Simulation summary

[HSE06 ΔSCF on r2SCAN+rVV10 geometries] bare (001) surface of monoclinic HfO2, F atom (bonded to S, and to Hf of the surface) of intact adsorbed SF6, adsorbate coverage of 0.95 per nm² (remark: its lab check passed, but had no case like this; the surface is metastable, as it has a lower form): F 1s binding energy (referenced to the vacuum level of the adsorbate-free surface, calibrated to one measured line) = 694.34 eV